Within HSE06, a (100)-oriented surface of monoclinic FeTlSe₂ [C2/m, no. 12] (10.3 Å thick) (remark: not the ground state; doubtful: it includes the strain energy of another functional's geometry) is found to have a surface energy of 0.08 J/m2.
Within HSE06, a W_Mg center in bridgmanite (MgSiO₃) [Pnma, no. 62] (substituted fraction x = 1/8) is found to have a calculated widest gap near the Fermi level of 3.339 eV, a calculated gap between filled and empty levels of 3.339 eV and a net spin moment of the cell of 2 μB. As measured, undoped MgSiO3 (enstatite, Pbca) has a band gap of 8.8 eV (300 K, normal-incidence specular reflectance).